the gas-phase dissociative electron attachment e⁻ + Hf(OMe) → Hf + OCH3⁻ by B2GP-PLYP-D3(BJ)//ωB97X-D3(BJ) (remark: not checked against measurements; an atom's spin-orbit lowering may be too small) → thermochemical threshold E_th(0 K) 3.80 eV
amorphous Si2N2O with 1.7 NH2, 3.4 OH and 3.4 NH per nm², reaction NH2* + H2O2 → OOH* + NH3 (surface group's replacement), surface cell area 1.18 nm² by RPBE//r2SCAN+rVV10 (remark: not checked against measurements; one patch of a glass that a learned potential made) → energy of adsorption before reaction, with negative values for bound states -0.22 eV, best-site reaction energy including product desorption, from separated reactants to separated products (best of the sites found) -0.37 eV
the gas-phase dissociative electron attachment e⁻ + ZrCp2Me → ZrCpMe⁻ + Cp by PBE0-D3(BJ)//ωB97X-D3(BJ) (remark: not checked against measurements; a ground state's spin is unsure) → thermochemical threshold E_th(0 K) 4.05 eV
conversion of [Zr(OH)2(H2O)6]²⁺ to [Zr(C3H3O4)(OH)(H2O)5]²⁺ in water with uptake of one C3H4O4 and loss of 2 H2O, ligand, in any protonation state: malonate by LC-ωPBE-D3(BJ)/SMD//B3LYP-D4 with no outer waters (remark: not checked against measurements, and ωB97M-V/SMD's mean absolute error on binding constants is 8.1 log units) → decadic logarithm of K_eq at 25 °C 5.4
amorphous oxide with a metal composition of In:Ga:Zn = 1:2:1, O vacancy holding one H (charge 0; as H on metal; the missing O was bonded to 2 Ga and 1 Zn; nearest metals Ga at 1.6 Å, Zn at 2.1 Å, Ga at 2.3 Å, Ga at 3.1 Å and Zn at 3.1 Å) by HSE (remark: not checked against measurements; a learned potential made the glass) → energy relative to the average of the two neighboring charge states (positive if this form is never stable) 1.62 eV
TiN(111) with a complete O monolayer at the would-be N positions and 1/3 ML of H bound to O, S atom (in CH3O3S, which has no bond to the surface; bonded to 3 O and C; accepting an H bond from O) of reacted MeSO3H (split into CH3O3S (with no bond to the surface) and H (on O)), coverage 1.08 × 10¹⁴ cm⁻² by PBEsol ΔSCF on r2SCAN+rVV10 geometries (remark: its lab check passed, but had no case like this; an idealized termination; other products may be lower; the hole is probably overscreened in this small cell) → S 2p3/2 core-level binding energy relative to E_F (calibrated against one experimental peak) 168.17 eV
Hf–O bond scission in aqueous Hf(OH)3-OHf(OH)3, a molecular model of HfO2, by H2O with the aid of NH3, reactants plus 3 explicit H2O, etchant conc. 1 M, hydrolysis route by B3LYP-D4/C-PCM (remark: this method missed its lab check; the metal has fewer neighbors than in many solids, so may react far more easily than its film; the metal may hold too few waters; ωB97M-V's barriers on metals are below measured ones; forms with a further bridge, which can be much lower, were left out) → ΔG at 25 °C from the lower to the upper of the two points defining the ωB97M-V barrier 46.6 kJ mol⁻¹
cleavage of the Si–N bond of the silicon nitride cluster model Si(NH2)2F-NHSiH3 by HF in aqueous solution, explicit solvation by 6 further H2O, 1 mol dm⁻³ etchant, associative mechanism as an alternative to the lowest route found by PBE0-D3(BJ)/SMD//B3LYP-D4 (remark: this method missed its lab check; ωB97M-V's Si-N barriers are far below those from measured etch rates) → effective activation Gibbs energy at 25 °C (maximum rise above the lowest preceding minimum, reactants included) 58.2 kJ mol⁻¹
amorphous InGaZnO4, Ga atom (bonded to 5 O; 3.88 Å from the defect) at an O vacancy (charge 0; the missing O was bonded to 1 In and 3 Zn; nearest metals In at 1.6 Å, Zn at 1.8 Å, Zn at 2.2 Å, Zn at 2.6 Å and In at 3.2 Å) by r²SCAN (remark: not checked against measurements; a learned potential made the glass; with the core hole its sign may differ) → initial-state ΔBE(Ga 1s) vs. the Ga mean in the defect-free film -0.30 eV, initial-state chemical shift of the Ga 1s XPS binding energy from the same atom's defect-free value -0.08 eV
gaseous La(NH2)2, name: diamidolanthanum by ωB97X-D3(BJ) → zero-point energy E_ZP 1.294 eV, lowest harmonic vibrational frequency 106 cm^-1, largest harmonic wavenumber 3594 cm^-1
amorphous Si3N4 with 4.3 NH2 and 4.3 NH per 100 Å² of surface, reaction N-H* + MoCl5 → N-MoCl4* + HCl at a full inhibitor layer of butylamine (bound by BuNH2 → C4H11N*; 1.7 per nm²), less one molecule per cell,, 1.16 nm² surface unit cell by HSE06-D3(BJ)//r2SCAN+rVV10 (remark: not checked against measurements; its edge-sharing tetrahedra may be unusually reactive; its electronic state is in doubt; one patch of a glass that a learned potential made; the separated products may be too high; the slab has a lower form) → overall reaction energy, separated reactants to separated products -0.83 eV
CsCl-type RhAl(110) with one Ta adatom per surface cell, surface unit cell of area 100 Å² by r2SCAN + Boltzmann transport (remark: this method missed its lab check on pure metals; a wider cell would probably scatter more) → surface diffuseness 1 − p (0 = fully specular) 0.324, dρ/d(1/t) per surface in the thick-film limit, averaged over transport directions 9.16 μΩ cm nm, (ρ − ρ_bulk)·d per surface of a thick film, current parallel to [001] 11.85 μΩ cm nm, (ρ − ρ_bulk)·d per surface of a thick film, current parallel to [1-10] 6.48 μΩ cm nm, diffuse scattering cross-section per defect, σ_diff 22.2 Å², increase in ρt over the clean surface, normalized to 1 defect per nm² 6.29 μΩ cm nm
the reaction AlHF* → AlH* + F* on Al/Ni-terminated NiAl(110) by harmonic transition-state theory on RPBE//rev-vdW-DF2 → log10(k_f/s⁻¹) at 200 °C 3.9, log10(k_f/s⁻¹) at 300 °C 5.5, log10(k_f/s⁻¹) at 400 °C 6.6, log10(k_rev/s⁻¹) at 300 °C, per site at unit coverages 12.5
Al2O3 (amorphous, 7.2 surface OH per nm²), surface O atom (bonded to 2 Al; accepting an H bond from N; 2.4 Å below the adsorbate-free surface's top heavy atom) beside reacted W(NtBu)2(NMe2)2 (turned into C12H31N4W (with H from the slab, on O)), coverage 0.45 × 10¹⁴ cm⁻² by r2SCAN+rVV10 (remark: one small patch, and a learned potential made the glass; the surface is metastable, as it has a lower form; other products may be lower) → shortest O–Al bond 1.74 Å, largest bonded O–Al distance 1.79 Å, r(H···A) as hydrogen-bond acceptor from N–H 1.81 Å
vacuum-separated ZrO2 (100) slab containing 4 cation planes and constructed from the antipolar orthorhombic structure (space group Pbca), hkl relative to a 10.1 Å × 5.3 Å × 5.1 Å cell, unpassivated by r2SCAN+rVV10 (remark: not checked against measurements) → average nearest-neighbour bond length in cation plane 1 counted inwards from the surface (mean of upper and lower faces) 2.087 Å, average nearest-neighbour bond length in cation plane 2 counted inwards from the surface (mean of upper and lower faces) 2.149 Å
gas-phase dissociative electron attachment e⁻ + ZrCl(OMe)2 → Zr(OMe)2 + Cl⁻ by PBE0-D3(BJ)//ωB97X-D3(BJ) (remark: not checked against measurements; a ground state's spin is unsure) → thermochemical threshold E_th(0 K) 1.94 eV